Compound, Space group, System, Theory, Remark, Result, observed
hexagonal TaNb2N3, "P-62m, no. 189", "neutral missing Ta atom, 36-atom cell", revTPSS, -, average DOS within approximately ±0.4 eV of the Fermi level 0.209 states/eV per atom, -
MnBiSbTe4, R3m, -, PBE+D3(BJ), doubtful: the gap is so narrow that the bands may be crossed or inverted, calculated Eg 0.12 eV, -
orthorhombic AlIn2GaTe3Se, "Immm, no. 71", -, r²SCAN, doubtful: the cell and its end members may not have kept one structure, mixing enthalpy with respect to Immm In3GaTe3Se and Immm Al3GaTe3Se 22.05 meV per atom, -
orthorhombic TiGeSi2O8, "Immm, no. 71", "neutral antisite Ti on the Si sublattice, 36-atom cell", HSEsol, -, calculated width of the largest electronic gap close to EF 3.306 eV; calculated gap between the highest occupied and lowest unoccupied levels 3.306 eV, -
hexagonal TiMoN2, "P-6m2, no. 187", -, GGA-PBEsol, -, average DOS within approximately ±0.4 eV of the Fermi level 0.336 states/eV per atom, -
monoclinic strontium tungstate, "C2/c, no. 15", "neutral missing O atom, 24-atom cell", GGA-PBEsol, doubtful: it relaxed to a cell whose proportions differ from the given one's by over 8%, calculated width of the largest electronic gap close to EF 2.442 eV; calculated gap between the highest occupied and lowest unoccupied levels 1.622 eV, -
PdNb2S6, -, "neutral missing S atom (site 2 of 3) in a sheet, 27-atom cell, from the pure elements", GGA-PBEsol, -, formation energy E_f 2.04 eV, -
indium antimonide-I(110), -, 11.7 Å film, revPBE, -, calculated Eg 0.56 eV, "bulk InSb (zincblende, F-43m): band gap 0.17 eV (300 K)"
TaC, -, "(11-20) film, about 11 Å thick", GGA-PBE, -, electron work function 3.69 eV, -
orthorhombic CoNiGeSi(110), "Pmm2, no. 25", 8.9 Å film, GGA-PBEsol, -, average DOS within approximately ±0.2 eV of the Fermi level 0.617 states/eV per atom, -
3R-CuRhO2, -, -, HSEsol, -, calculated Eg^dir 2.940 eV, -
orthorhombic Zr3CN2, "Immm, no. 71", -, LAK, doubtful: it includes the strain energy of another functional's geometry, formation energy per atom -1.60 eV atom⁻¹, -
trigonal MgCdTe2(11-20), "P3m1, no. 156", 4.6 Å film, PET-OMat-S (machine-learned potential), -, surface energy γ 0.20 J/m2, -
B2 CuZn(110), -, 10.3 Å film, PBE+D3, -, electron work function 4.66 eV, -
monoclinic Ga2Al3Sb5(010), "Cm, no. 8", 4.4 Å film, GGA-PBE, -, average nearest-neighbor distance ⟨dNN⟩ 2.644 angstrom; height difference between the highest and lowest nuclei in the film 2.821 angstrom; shortest nearest-neighbor distance 2.639 angstrom, -
VN, P63/mmc, "(10-10) surface, 4.8 Å film", RPBE, -, electron work function 3.94 eV, VN (Fm-3m): work function 3.56 eV
trigonal HfWS2Se2, "P3m1, no. 156", "neutral missing Se atom (next to 3 Hf), 24-atom cell, from the pure elements", PET-MAD-S 1.6 (machine-learned potential), doubtful: it includes the strain energy of another functional's geometry, formation energy E_f 2.19 eV, -
trigonal Nb2N3(10-10), "P-3m1, no. 164", 10.4 Å film, rev-vdW-DF2, -, calculated Eg 0.00 eV, -
Ti2N2FBr, Pmm2, "sheet, 2 layers", SevenNet-0+D3(BJ) (machine-learned potential), -, energy of cleavage 0.36 J/m2, -
marcasite-type nickel diantimonide(010), -, 12.7 Å film, DFT-LDA, -, electron work function 4.71 eV, -
breithauptite (nickel antimonide), -, "(10-10)-oriented surface, 3.4 Å film", GGA-PBE, -, electron work function 4.86 eV, -
rhombohedral Cd3HgSSe3, "R3m, no. 160", -, GGA-PBEsol, -, GH 15.44 GPa; Young's modulus E in the Hill approximation 42.29 GPa; C11 79.52 GPa; C12 43.48 GPa; C13 39.13 GPa; C33 82.96 GPa, -
monoclinic InGaSe2, "Cm, no. 8", "freestanding sheet, 2 layers", PBE+D3(BJ), -, average nearest-neighbor distance ⟨dNN⟩ 2.515 angstrom; thickness d from the bottommost to the topmost atom 13.29 angstrom; average layer-to-layer distance 8.165 angstrom, -
tetragonal GaAlSb2, "P-4m2, no. 115", "substitutional Zn impurity at the Ga site, 1 in 8", PW91, -, calculated width of the largest electronic gap close to EF 0.509 eV; calculated gap between the highest occupied and lowest unoccupied levels 0.000 eV, -